## hexagonal ordered TaAs0.5P0.5 [P-6m2, #187]
GGA-PBE results
volume: 17 Å³/atom